{"compound": "MgZrRhZn", "space_group": "F-43m", "method": "DFT (LDA)", "electronic DOS in a window of about ±0.2 eV centered on the Fermi energy [states/eV per atom]": 0.711, "average electron speed at the Fermi level [10⁵ m/s]": 4.156}
{"compound": "TiVSi4", "space_group": "C2/m", "system": "(001) surface, 14.2 Å film", "method": "DFT (LDA)", "electronic DOS in a window of about ±0.2 eV centered on the Fermi energy [states/eV per atom]": 0.422}